Zn₃Ag [Pmmn, No. 59]; r2SCAN; net spin moment: 0.00 μ_B/atom
Au₃Hf₂ [I4/mmm, No. 139]; r²SCAN+rVV10; net spin moment: 0.00 μ_B/atom
Al₃KGeAs₂ [Ama2, No. 40]; HSE06; net spin moment: 0.00 μ_B/atom
TaRbS₂ [P6₃/mmc, No. 194]; r²SCAN+rVV10; net spin moment: 0.00 μ_B/atom